Computed values

compound  space group  functional  volume per atom [Å³/atom]
GaAl4N2Sb3  #119  HSE06  19.4